Calculated properties

When LaZnBi2 (P4/nmm) is calculated with r2SCAN+rVV10, the absorption of a small sphere in water (400 to 700 nm) is 11 μm²/μm³ and the absorption of a small sphere in water (700 to 1350 nm) is 4.5 μm²/μm³.
We ran r²SCAN on NaRe₂O₂F₆ (C2/m) and found that its absorption of a small sphere in water (400 to 700 nm) is 39 μm²/μm³ and its absorption of a small sphere in water (700 to 1350 nm) is 1.5 μm²/μm³.
We ran r²SCAN on Mn7Co (Im-3m) and found that its absorption of a small sphere in water (400 to 700 nm) is 15 μm²/μm³ and its absorption of a small sphere in water (700 to 1350 nm) is 8.9 μm²/μm³.
When NiScS₂ (P3m1) is calculated with r²SCAN, the absorption of a small sphere in water (400 to 700 nm) is 14 μm²/μm³ and the absorption of a small sphere in water (700 to 1350 nm) is 9.3 μm²/μm³.
We ran r²SCAN on Ta₁₂Sn₃As (Pmmm) and found that its absorption of a small sphere in water (400 to 700 nm) is 11 μm²/μm³ and its absorption of a small sphere in water (700 to 1350 nm) is 4.2 μm²/μm³.
We ran r²SCAN on Li₃Al₂ (R3̄m) and found that its absorption of a small sphere in water (400 to 700 nm) is 8.0 μm²/μm³ and its absorption of a small sphere in water (700 to 1350 nm) is 9.5 μm²/μm³.
When LaMgPdSn2 (I-4m2) is calculated with r²SCAN, the absorption of a small sphere in water (400 to 700 nm) is 17 μm²/μm³ and the absorption of a small sphere in water (700 to 1350 nm) is 6.2 μm²/μm³.
When Y3P2S (Immm) is calculated with r²SCAN, the absorption of a small sphere in water (400 to 700 nm) is 8.3 μm²/μm³ and the absorption of a small sphere in water (700 to 1350 nm) is 22 μm²/μm³.
We ran r²SCAN on LaSc₂In₃ (P4/mmm) and found that its absorption of a small sphere in water (400 to 700 nm) is 17 μm²/μm³ and its absorption of a small sphere in water (700 to 1350 nm) is 4.4 μm²/μm³.
When ScMgRuCu (F4̄3m) is calculated with r²SCAN, the absorption of a small sphere in water (400 to 700 nm) is 20 μm²/μm³ and the absorption of a small sphere in water (700 to 1350 nm) is 4.8 μm²/μm³.
We ran r2SCAN+rVV10 on Rb4AuBr7 (C2/m) and found that its absorption of a small sphere in water (400 to 700 nm) is 13 μm²/μm³ and its absorption of a small sphere in water (700 to 1350 nm) is 14 μm²/μm³.
We ran r²SCAN on Er₂Pd₂In (P4/mbm) and found that its absorption of a small sphere in water (400 to 700 nm) is 20 μm²/μm³ and its absorption of a small sphere in water (700 to 1350 nm) is 5.9 μm²/μm³.
When Zr₄PdAg (P4/mmm) is calculated with r²SCAN, the absorption of a small sphere in water (400 to 700 nm) is 13 μm²/μm³ and the absorption of a small sphere in water (700 to 1350 nm) is 4.1 μm²/μm³.
When D023 Cu₃Zn (I4/mmm) is calculated with r²SCAN, the absorption of a small sphere in water (400 to 700 nm) is 29 μm²/μm³ and the absorption of a small sphere in water (700 to 1350 nm) is 0.62 μm²/μm³.
When LaZr₄N₆ (Cmcm) is calculated with r²SCAN, the absorption of a small sphere in water (400 to 700 nm) is 2.8 μm²/μm³ and the absorption of a small sphere in water (700 to 1350 nm) is 14 μm²/μm³.
We ran r²SCAN on Y₂CuGa (Fm3̄m) and found that its absorption of a small sphere in water (400 to 700 nm) is 16 μm²/μm³ and its absorption of a small sphere in water (700 to 1350 nm) is 6.2 μm²/μm³.
We ran r²SCAN on Y₃Pt₂Zn₉ (Immm) and found that its absorption of a small sphere in water (400 to 700 nm) is 22 μm²/μm³ and its absorption of a small sphere in water (700 to 1350 nm) is 4.2 μm²/μm³.
We ran r²SCAN on BaAuGe₃ (I4mm) and found that its absorption of a small sphere in water (400 to 700 nm) is 13 μm²/μm³ and its absorption of a small sphere in water (700 to 1350 nm) is 4.0 μm²/μm³.
When Sc₂Cu₃Au (P4mm) is calculated with r²SCAN, the absorption of a small sphere in water (400 to 700 nm) is 15 μm²/μm³ and the absorption of a small sphere in water (700 to 1350 nm) is 7.5 μm²/μm³.
We ran r²SCAN on VFeBeGa (F4̄3m) and found that its absorption of a small sphere in water (400 to 700 nm) is 11 μm²/μm³ and its absorption of a small sphere in water (700 to 1350 nm) is 3.5 μm²/μm³.
When Er₄Rh₇Sb₆ (Im3̄m) is calculated with r²SCAN, the absorption of a small sphere in water (400 to 700 nm) is 16 μm²/μm³ and the absorption of a small sphere in water (700 to 1350 nm) is 4.9 μm²/μm³.
When Sn4AsSeS2 (P2/m) is calculated with r2SCAN+rVV10, the absorption of a small sphere in water (400 to 700 nm) is 8.6 μm²/μm³ and the absorption of a small sphere in water (700 to 1350 nm) is 3.0 μm²/μm³.
When Sc₄Ir₂Ag (R3̄m) is calculated with r²SCAN, the absorption of a small sphere in water (400 to 700 nm) is 16 μm²/μm³ and the absorption of a small sphere in water (700 to 1350 nm) is 6.6 μm²/μm³.
When Ti4C2ON (P2/m) is calculated with r²SCAN, the absorption of a small sphere in water (400 to 700 nm) is 23 μm²/μm³ and the absorption of a small sphere in water (700 to 1350 nm) is 7.5 μm²/μm³.
We ran r²SCAN on Cu₂PdSnS₄ (I4̄2m) and found that its absorption of a small sphere in water (400 to 700 nm) is 18 μm²/μm³ and its absorption of a small sphere in water (700 to 1350 nm) is 17 μm²/μm³.
When Sr₂Ir₃Sb₄ (Fmmm) is calculated with r²SCAN, the absorption of a small sphere in water (400 to 700 nm) is 11 μm²/μm³ and the absorption of a small sphere in water (700 to 1350 nm) is 3.9 μm²/μm³.
When Sr3SnN (Pm-3m) is calculated with r2SCAN+rVV10, the absorption of a small sphere in water (400 to 700 nm) is 7.1 μm²/μm³ and the absorption of a small sphere in water (700 to 1350 nm) is 18 μm²/μm³.
When Cu₃PSe₄ (P4̄3m) is calculated with r²SCAN, the absorption of a small sphere in water (400 to 700 nm) is 14 μm²/μm³ and the absorption of a small sphere in water (700 to 1350 nm) is 6.3 μm²/μm³.
We ran r²SCAN on Ba3Pt4Ga2 (C2/m) and found that its absorption of a small sphere in water (400 to 700 nm) is 18 μm²/μm³ and its absorption of a small sphere in water (700 to 1350 nm) is 6.7 μm²/μm³.
We ran r²SCAN on Ca6AuGa5 (Cmmm) and found that its absorption of a small sphere in water (400 to 700 nm) is 29 μm²/μm³ and its absorption of a small sphere in water (700 to 1350 nm) is 5.0 μm²/μm³.
When Y₆CN₂S₂ (C2/m) is calculated with r²SCAN, the absorption of a small sphere in water (400 to 700 nm) is 20 μm²/μm³ and the absorption of a small sphere in water (700 to 1350 nm) is 13 μm²/μm³.
We ran r²SCAN on Hf₄CAs₂N (P3̄m1) and found that its absorption of a small sphere in water (400 to 700 nm) is 15 μm²/μm³ and its absorption of a small sphere in water (700 to 1350 nm) is 5.7 μm²/μm³.